Computed values

With r²SCAN+rVV10 with HSE06 band edges, we obtain for a N-on-Se substitution in 1T-HfSe2 a transition level above valence band (0/-1) of 0.01 eV and a transition level below conduction band (0/-1) of 1.14 eV.

Calculations on a vacant P site in ordered BeGeAs0.5P1.5 (C2) (Wyckoff position 2b at (0, 0.78, 0.5)) with r²SCAN with HSE06 band edges yield a transition level above valence band (+1/0) of 0.65 eV, a transition level below conduction band (+1/0) of 0.83 eV, a transition level above valence band (0/-1) of 1.03 eV and a transition level below conduction band (0/-1) of 0.45 eV.

With hybrid DFT (HSE06), we obtain for F on Te's site in SrCa2Te3 (Immm) (site 4j at 0.5 0 0.17) (remark: further charges may be stable) a transition level above valence band (+1/0) of 2.29 eV and a transition level below conduction band (+1/0) of 0.04 eV.

Calculations on a vacant Zn site in AgCuZnSnSe4 (I-4) with r²SCAN+rVV10 with HSE06 band edges (remark: further charges may be stable) yield a transition level above valence band (-1/-2) of 0.27 eV and a transition level below conduction band (-1/-2) of 0.52 eV.

With hybrid DFT (HSE06), we obtain for V vacancy in GaVO4 (Cmcm) (remark: further charges may be stable) a transition level above valence band (+2/+1) of 1.12 eV, a transition level below conduction band (+2/+1) of 3.64 eV, a transition level above valence band (+1/0) of 2.70 eV, a transition level below conduction band (+1/0) of 2.06 eV, a transition level above valence band (0/-1) of 2.82 eV and a transition level below conduction band (0/-1) of 1.94 eV.

Calculations on a Cl-on-O substitution in pyrite-type ZnO2 with r²SCAN with HSE06 band edges yield a transition level above valence band (+1/0) of 0.82 eV, a transition level below conduction band (+1/0) of 3.65 eV, a transition level above valence band (0/-1) of 1.53 eV and a transition level below conduction band (0/-1) of 2.94 eV.

Calculations on a F-on-O substitution in BaTeO3 (P2_1/m) (crystallographic site 2e, x/a = 0.85, y/b = 0.25, z/c = 0.89) with hybrid DFT (HSE06) yield a transition level above valence band (+1/-1) of 2.96 eV and a transition level below conduction band (+1/-1) of 0.94 eV.

Calculations on a F-on-Se substitution in ordered CdTe0.75Se0.25 (R3m) with hybrid DFT (HSE06) yield a transition level above valence band (+1/0) of 1.18 eV and a transition level below conduction band (+1/0) of 0.01 eV.

Calculations on a defect pair of a Ge-on-Zr substitution and an Y-on-Zr substitution in monoclinic ZrO2 with PBE0 (remark: the host may rearrange around Ge_Zr–Y_Zr(+1)) yield a transition level above valence band (+1/0) of 0.70 eV.

With DD-RSH-CAM, we obtain for a vacant Se site in ordered Mg0.5Cd0.5Te0.75Se0.25 (C2) a transition level above valence band (+2/0) of 1.49 eV, a transition level below conduction band (+2/0) of 1.38 eV, a transition level above valence band (0/-1) of 2.75 eV, a transition level below conduction band (0/-1) of 0.12 eV, a transition level above valence band (-1/-2) of 2.85 eV and a transition level below conduction band (-1/-2) of 0.03 eV.

With r²SCAN with HSE06 band edges, we obtain for a vacant O site in PbB4O7 (Pmn2_1) (Wyck. 2a, frac. coords. 0 0.76 0.39) (remark: further charges may be stable) a transition level above valence band (+2/0) of 3.59 eV and a transition level below conduction band (+2/0) of 2.03 eV.

Calculations on a Mn-on-Sn substitution in ordered CdSn0.5Si0.5P2 (I-4) with r²SCAN with HSE06 band edges (remark: further charges may be stable) yield a transition level above valence band (0/-1) of 0.71 eV, a transition level below conduction band (0/-1) of 1.25 eV, a transition level above valence band (-1/-2) of 1.12 eV and a transition level below conduction band (-1/-2) of 0.83 eV.